Computed values

oxygen interstitial in low-density a-InGaZnO₄ with a density of 5.24 g cm⁻³ (at a site where it rests at charge 0 as a peroxide ion, with O bonded to Ga at 1.99 Å, In at 2.21 Å, and O bonded to Zn at 2.07 Å, In at 2.25 Å, Zn at 2.29 Å, Fermi level at the conduction band minimum, against ½O2) was studied in DD-PBE0 (remark: a learned potential made the glass; not checked against measurements, and a related check on crystals missed; a single hole may be bound too weakly; one site in one model; a lower form of another sort isn't counted), where its formation energy (charge -1) equals -0.04 eV.
Within optB88-vdW//rev-vdW-DF2, Ir(211) with adsorbed cyclo-CH₂CH₂CH₂CH₂CH (remark: the same calculation in rev-vdW-DF2 missed its lab check) is found to have a formation energy (against CH4(g) and H2(g)) of 2.86 eV.